Calculated properties

## the reaction SiH2Cl2* → SiHCl2* + H* on Si-terminated MnP-type RhSi(011) (axes b < a < c)
r2SCAN+rVV10//rev-vdW-DF2 results
remark: not checked against measurements
reaction energy (each species adsorbed separately): -1.41 eV

## bare Ru(0001), tricarbonyl(1,3-cyclohexadiene)ruthenium adsorbed on a full inhibitor layer of 3-hexyne (bound by hexyne → C6H9* + ½ H2; 3.2 per nm²), 1.57 nm² cell
optB88-vdW//r2SCAN+rVV10 results
remark: not checked against measurements
molecular adsorption energy (negative if bound): -0.60 eV

## C interstitial at the asymmetric Σ75 (3 4̄ 0)/(2 1̄1 10) grain boundary in bcc Mo (52.2°), MLFF-screened site, rank 26 out of 140 counting from the most stable, areal solute concentration 0.67 atoms/nm²
r2SCAN + Landauer transport results
remark: this method missed its lab check on pure metals' clean boundaries
specific resistance added to the clean boundary's: 0.010 fΩ m²
specific resistance: 0.955 fΩ m²
mean electron reflection probability (incident from the (3 -4 0) grain): 53.3 %
mean electron reflection probability (incident from the (2 -11 10) grain): 52.6 %
Landauer conductance per area: 0.5544 ×10¹⁵ S/m²

## palladium monosilicide in Pnma, point defect Cl_Si
PBEsol + defect scattering theory results
remark: not checked against measurements
residual resistivity in the dilute limit (averaged over directions): 38.6 μΩ cm per at.%

## the Σ11 (441)/(-2-25)[1-10] asymmetric tilt grain boundary in rock-salt TiN
r2SCAN + Landauer transport results
remark: this method missed its lab check on pure metals' clean boundaries; may not be converged
specific resistance: 1.86 fΩ m²
mean electron reflection probability (incident from the (441) grain): 70.5 %
mean electron reflection probability (incident from the (-2-25) grain): 70.0 %
Landauer conductance per area: 0.3770 ×10¹⁵ S/m²

## splitting of cyclo[CH₂CH₂CHCHCH] into cyclopentadiene and atomic hydrogen on rhodium (211) (all species adsorbed)
harmonic transition-state theory on rev-vdW-DF2 results
remark: this method missed its lab check on barriers
log10 of the forward rate constant in s⁻¹ (200 °C): 11.2
log10 of the forward rate constant in s⁻¹ (300 °C): 11.4
log10 of the forward rate constant in s⁻¹ (400 °C): 11.5
log10 of the backward rate constant in s⁻¹ (300 °C, per site at unit coverages): 7.0

## AlH₂(N(CH₃)₂) on the Al-terminated Al₃Ti(110) surface
RPBE//rev-vdW-DF2 results
remark: the same calculation in rev-vdW-DF2 missed its lab check; some starts fell apart, so it may be short-lived
adsorption energy (negative if bound): -1.41 eV
formation energy (against Al(s), CH4(g), NH3(g) and H2(g)): 1.36 eV

## gas-phase reaction e + SnCl₃(OCH₂CF₃) → SnCl₃ + OCH₂CF₃⁺ + 2e with rearrangement of the cation
B2GP-PLYP-D3(BJ)//ωB97X-D3(BJ) results
remark: not checked against measurements
thermochemical threshold energy at 0 K: 10.99 eV

## clean Si(111)-2×2 with adatoms, band of the symmetric Si-H stretch of SiH3 bonded to Si (2 modes per cell) at the reacting site after the step Si2H6(g) → SiH3* + SiH3* (at an adatom and the nearest rest atom (bare Si and bare Si)), 1.5 nm² cell
PBEsol results
remark: not checked against measurements; the product may have lower forms
infrared intensity (per cell, field normal to the surface): 47 km/mol

## amorphous HfO₂ film surface with an areal OH density of 6.7/nm², tetrakis(ethylmethylamido)hafnium adsorbed, cell footprint 1.19 nm²
r2SCAN+rVV10 results
remark: a lower, reacted state exists; crowded by its periodic images; includes a rearrangement of the surface; one patch of a glass that a learned potential made
change in the cell's dipole moment on adsorption (positive if its positive end points outward): 0.15 e Å
zero-point correction to the adsorption energy: 0.15 eV

## IGZO in P2/m, Zn_Ga-Mg_Zn complex, Ga and Zn ordered in rows, charge 0, spin 1/2, about C1 symmetry, nucleus: Mg with 5 O at 1.96 to 2.10 Å, part of the defect, 2.04 Å from the atom with the most spin
r2SCAN on HSE06 geometries results
remark: the isotropic part lacks core polarization
isotropic ²⁵Mg hyperfine coupling a: 2.13 MHz
axial ²⁵Mg hyperfine coupling b (A∥ = a + 2b): -0.15 MHz

## isolated neutral N–Tl atom pair, lowest-energy electronic solution found, head-on encounter, energy as E_CM
scalar-relativistic r2SCAN results
remark: not checked against measurements; lacks spin-orbit coupling, which matters here
distance of closest approach (at 1 eV): 1.660 Å
distance of closest approach (at 3 eV): 1.548 Å
distance of closest approach (at 10 eV): 1.359 Å
distance of closest approach (at 30 eV): 1.155 Å
distance of closest approach (at 100 eV): 0.910 Å

## gas-phase reaction GeBr → Ge + Br
a collision-limit estimate on ωB97M-V//PBE0-D3(BJ) results
remark: not checked against measurements
log10 of an upper bound on the high-pressure rate constant in s⁻¹ (200 °C): -21.5
log10 of an upper bound on the high-pressure rate constant in s⁻¹ (300 °C): -15.3
log10 of an upper bound on the high-pressure rate constant in s⁻¹ (400 °C): -10.8

## bilayer of PtSSe (S-Pt-Se from the bottom) on H-MoTe2 in AbA CbA stacking, site order bottom to top, uppercase = anion, coherently strained layers
r2SCAN+rVV10 results
remark: not checked against measurements
valence band maximum relative to the vacuum above (at K): -4.783 eV
share of the valence band maximum on layer 1 from the bottom: 98 %
share of the valence band maximum on layer 2 from the bottom: 2 %
conduction band minimum relative to the vacuum above (at 0.77 of the way from Γ to K): -4.173 eV
share of the conduction band minimum on layer 1 from the bottom: 8 %
share of the conduction band minimum on layer 2 from the bottom: 92 %

## germanium in Fd3̄m, coherent twin boundary with (111) as the twin plane, in-plane biaxial strain of −2% (negative = compressive)
r2SCAN results
expansion normal to the fault: 0.005 Å

## a free-standing (010) film of 5 cation layers cut from non-polar orthorhombic (Pbcn) Hf0.5Zr0.5O2, indexed on a 4.9 × 5.7 × 5.2 Å cell, Hf and Zr in alternate planes, bare
r2SCAN+rVV10 results
remark: not checked against measurements
spacing between cation layers 1 and 2 (counted from the face with the higher vacuum level): 2.796 Å
spacing between cation layers 2 and 3 (counted from the face with the higher vacuum level): 2.832 Å
spacing between cation layers 3 and 4 (counted from the face with the higher vacuum level): 2.832 Å
spacing between cation layers 4 and 5 (counted from the face with the higher vacuum level): 2.773 Å

## zinc-blende boron phosphide in F4̄3m, point defect Ti_B, q = +1, with off-site relaxation of the titanium atom
PBEsol results
remark: from a small supercell, whose images affect the defect strongly
distance from Ti to P (the 3 nearest P among the neighbors of Ti and of its starting site): 2.23 Å
stretching force constant between Ti and P (the 3 nearest P among the neighbors of Ti and of its starting site): 15.3 eV/Å²
distance from Ti to B (the 3 nearest B among the neighbors of Ti and of its starting site): 2.53 Å
stretching force constant between Ti and B (the 3 nearest B among the neighbors of Ti and of its starting site): 1.8 eV/Å²
distance from Ti to P (the 4th nearest P among the neighbors of Ti and of its starting site): 2.68 Å
stretching force constant between Ti and P (the 4th nearest P among the neighbors of Ti and of its starting site): 2.3 eV/Å²

## the gas-phase dissociation HfCl3(NiPr2) → HfCl3 + NiPr2
B2GP-PLYP-D3(BJ)//ωB97X-D3(BJ) results
remark: not checked against measurements
bond dissociation energy at 0 K: 4.49 eV

## BHCl adsorbed on Ni(111)
rev-vdW-DF2 results
remark: this method missed its lab check
formation energy (against BH3(g), HCl(g) and H2(g)): -2.58 eV

## α-quartz SiO2 in P3221, As on Si's site next to a vacancy of O, net spin 0 μB at charge +1 and 1 μB at charge 0, in a metastable form at charge +1
r2SCAN + one-dimensional multiphonon theory with HSE06 coupling results
remark: such values missed their lab check badly, and real capture can be far faster
direct multiphonon capture cross-section at 300 K (hole capture at charge 0): 6.7e-21 cm²

## hydrolytic cleavage of the silicon–oxygen bond of the SiO₂ model compound Si(OSiH₃)₂(OH)-OSiH₃ by H2O in an aqueous medium, microsolvated by 3 additional waters, in pure water, associative channel
ωB97M-V/SMD//B3LYP-D4 results
remark: this method missed its lab check
electronic energy of the third intermediate relative to the separated reactants (adduct): 6.1 kJ/mol
electronic energy of the fourth transition state relative to the separated reactants (Si-O breaks): 16.4 kJ/mol
electronic energy of the product complex relative to the separated reactants: -31.0 kJ/mol

## SiCl3F adsorbed on Si-terminated PtSi(011) (axes b < a < c)
detailed balance with unit sticking on r2SCAN+rVV10//rev-vdW-DF2 results
remark: the same calculation in rev-vdW-DF2 missed its lab check on binding energies
log10 of the desorption rate constant in s⁻¹ (200 °C): 12.2
log10 of the desorption rate constant in s⁻¹ (300 °C): 12.8
log10 of the desorption rate constant in s⁻¹ (400 °C): 13.2

## HfAl in Cmcm, interstitial Al
RPBE + transition-state theory with r2SCAN vibrations results
remark: the same calculation in r2SCAN missed its lab check on diffusion in compounds
log10 of the defect's own diffusion coefficient in cm²/s at 300 °C (along b): -13.4

## trimethyl(pyrrolidino)silane adsorbed on bare β-Mo2N(001), molecularly adsorbed at 0.69 per nm²
rev-vdW-DF2 results
remark: the same calculation in r2SCAN+rVV10 missed its lab check; the surface is metastable, as it has a lower form
adsorption energy (negative if bound): -1.39 eV